DFT results

At the r2SCAN meta-GGA level, CaNa2GeCl6 [R3] (-0.75% equibiaxial strain in (0001)) shows a volume of 25.5 Å³ per atom.
At the r2SCAN+rVV10 level, CoW2Ta3 [P4/mmm] shows a volume of 15.8 Å³ per atom.
At the r2SCAN-L level, TiW4C5 [P-6m2] shows a volume of 10.6 Å³ per atom.
At the r2SCAN meta-GGA level, Hf2Ti [Cmmm] shows a volume of 20.6 Å³ per atom.